Calculated properties

Formula & System & Theory & Remark & Cd 3d ΔBE (initial state, defective minus perfect crystal, 4-atom average at 4.9 Å from the defect center) [eV] & Te 3d ΔBE (initial state, defective minus perfect crystal, 2-atom average at 5.4 Å from the defect center) [eV] \\
\hline
zinc-blende CdTe & Te vacancy next to a Na atom occupying a Cd lattice site, charge state -1 & r2SCAN & such values missed their lab check, which had only other elements & -0.37 & -0.29 \\